Simulation summary

Crystal; Symmetry; Theory; Net magnetic moment [μB per atom]
FeKF₄; Pmm2, orthorhombic; HSE06; 0.28